## tetragonal YbNi2Ge2 (I4/mmm)
r2SCAN results
N(EF): 0.87 per eV per atom